Simulation summary

Crystal, System, Method, Remark, Result
"AB-type thermal ALD process for NiSi2 on Si-terminated NiSi2(111) (A = Ni(iPr-dad)2, B = SiH3Cl)", "doses: 10 Pa for 2 s then 100 Pa for 10 s, with 5 s purges, iPr-dad: 1,4-diisopropyl-1,4-diazabutadiene", a mean-field microkinetic model on rev-vdW-DF2 (worse than guessing on published processes), "this model missed its lab check; growth from the precursor alone may be false; the model has no sink for the precursor's carbon, so any that stays limits growth; some by-products' volatility is assumed; unlimited, CVD-like growth from an endless supply of gas, with solid C favoured", net growth per cycle of nickel at a deposition temperature of 400 °C 0.67 atoms/nm²; net growth per cycle of silicon at a deposition temperature of 400 °C 1.3 atoms/nm²
"NiSi growth by thermal ALD from nickel acetylacetonate, Ni(acac)2, followed by SiH3CH3 on a NiSi(111) surface terminated by both Ni and Si", "doses: 10 Pa for 2 s then 100 Pa for 10 s, with 5 s purges, acac: acetylacetonate", a mean-field microkinetic model on optB88-vdW//rev-vdW-DF2 (worse than guessing on published processes), "this model missed its lab check; growth from the precursor alone may be false; the model has no sink for the precursor's carbon, so any that stays limits growth; saturation is unsure, as dense layers rebuild the surface; no growth of NiSi, with solid C favoured; that may be false, as this functional puts deposition too far uphill", net growth per cycle of nickel at a deposition temperature of 200 °C 0.00 atoms/nm²; net growth per cycle of silicon at a deposition temperature of 200 °C 0.00 atoms/nm²